DFT results

At the r²SCAN level, O vacancy with added F near the amorphous SiO2/amorphous InGaZnO4 interface (model 2) (5.7 Å deep in a-SiO2, measured from interface 1) (remark: one site in one model; shallow levels aren't counted) shows a stable charge state q for any EF in the a-InGaZnO4 gap of 1 e.
According to HSE06, defect complex V_O + 2 F near the heterointerface of an amorphous Al2O3 film on amorphous InGaZnO4 (1.4 Å deep in a-Al2O3, measured from interface 2) (remark: one site in one model; shallow levels aren't counted) has a stable charge state q for any EF in the a-InGaZnO4 gap of 0.00 e.
According to TASK, an O vacancy with added H near the interface of amorphous HfO2 on amorphous InGaZnO4 (5.7 Å into the amorphous HfO2 from interface 1) (remark: one site in one model; shallow levels aren't counted; the passivant doesn't stay bonded at the defect; includes a wider rearrangement of the stack) has a stable charge state q for any EF in the a-InGaZnO4 gap of 3 e.